Simulation summary

r2SCAN meta-GGA predicts that Ba5CaGa4 [C2/m] has a formation energy of -0.4 eV/atom.
r2SCAN meta-GGA gives Ba4PtF (barium platinum fluoride) [Cmcm, orthorhombic] an elastic constant C11 of 36.3 GPa, an elastic constant C12 of 13.7 GPa, an elastic constant C13 of 8.6 GPa, an elastic constant C22 of 22.0 GPa, an elastic constant C23 of 12.9 GPa and an elastic constant C33 of 32.3 GPa.
r2SCAN shifted to the HSE06 gap gives KPrO2 (potassium praseodymium oxide) [R-3m, rhombohedral] (remark: 4f levels left out) a lowest photon energy with direct absorption coefficient α_dir ≥ 1 μm⁻¹ of 5.12 eV, a calculated onset–gap separation (E_onset − E_gap) of 0.05 eV, a lowest photon energy with direct absorption coefficient α_dir ≥ 10 μm⁻¹ of 5.36 eV, a direct-transition absorption coefficient α(589 nm) of 0.00 per μm and a η_max of an ideal 0.5 μm thick solar cell (direct transitions only) of 0.0 %.
r2SCAN+rVV10 gives LiSrSb [Pnma] an average partial charge on lithium by Bader partitioning of 0.86 e, an average partial charge on strontium by Bader partitioning of 1.38 e and an average partial charge on antimony by Bader partitioning of -2.24 e.
r2SCAN meta-GGA gives Au4In [C2/m] a shear modulus G of 17.5 GPa, a tensile modulus of 50.4 GPa, a Poisson's ratio of 0.44, a crystallographic density Dx of 16.5 g/cm³, a B of 133 GPa and an A^U of 0.94.
r2SCAN+rVV10 gives KTcCl5 (potassium technetium chloride) [P-1, triclinic] a hole effective mass mh* at 2° to the [110] axis of 2.8 m_0 and a hole effective mass mh* at 5° to the [1−10] axis of 4.5 m_0.
r2SCAN meta-GGA predicts that Ag2ZrSe2S [C2/m] has an electron m* (∥ b) of 0.78 m_0, a conduction-band effective mass at 2° from [101] of 2.8 m_0 and an electron effective mass me* at 22° from the (001) normal of 9.3 m_0.
r2SCAN+rVV10 predicts that FTeTl3 [Pm-3m, cubic] has an average volume per atom of 29 Å^3/atom.
r2SCAN shifted to the HSE06 gap predicts that PbPa2MoO8 (lead protactinium molybdenum oxide) [Cmmm, orthorhombic] has a long-wavelength refractive index of 2.33, an electronic contribution to the dielectric constant of 5.41, a n(589 nm) of 2.53, a long-wavelength refractive-index anisotropy of 0.380, a birefringence at a wavelength of 589 nm of 0.551 and a lowest photon energy with direct absorption coefficient α_dir ≥ 1 μm⁻¹ of 2.14 eV.
r2SCAN meta-GGA gives NbV2Sn [P4/mmm] a calculated Eg of 0.0 eV.
r2SCAN+rVV10 predicts that K7AuH5 (potassium gold hydride) [Cmcm, orthorhombic] has an average partial charge on potassium by Bader partitioning of 0.74 e, an average partial charge on gold by Bader partitioning of -1.24 e and an average partial charge on hydrogen by Bader partitioning of -0.79 e.
r2SCAN meta-GGA predicts that YSe (yttrium selenide) [P6_3/mmc, hexagonal] has an elastic constant C11 of 125 GPa, an elastic constant C12 of 53.0 GPa, an elastic constant C13 of 66.3 GPa, an elastic constant C33 of 132 GPa and an elastic constant C44 of 69.6 GPa.
r2SCAN meta-GGA gives Sr3Pd7Ag2 [R-3m] a Sr-4d N(EF) per eV per Sr atom of 0.17, a Pd-4d N(EF) per eV per Pd atom of 0.33 and an Ag-4d N(EF) per eV per Ag atom of 0.028.
r2SCAN meta-GGA gives LiYHfS4 [Imma] a ΔE_hull of 0.0 meV per atom, a cohesive energy per atom of 5.40 eV/atom, a crystallographic density Dx of 4.15 g/cm³ and a formation energy with SOC of -1.991 eV/atom.
r2SCAN meta-GGA gives the Ni-Pd-Ag compound NiPdAg [P4/nmm, tetragonal] an electronic density of states at the Fermi level N(EF) of 0.54 per eV per atom.
r2SCAN meta-GGA predicts that the Ce-Sn compound Ce3Sn [Pm-3m, cubic] has a formation energy of -0.5 eV/atom.